DFT results

α-stannous oxide (space group P4/nmm), F–N complex (F<sub>O</sub>–N<sub>O</sub>), charge state 0, C2 symmetry
functional: r2SCAN
average N–Sn bond length (4 bonds of the defect N, 72-site supercell, single k-point): 2.183 angstrom
average F–Sn bond length (2 bonds of the defect F, 72-site supercell, single k-point): 2.300 angstrom
net integrated spin magnetization: 0 μ_B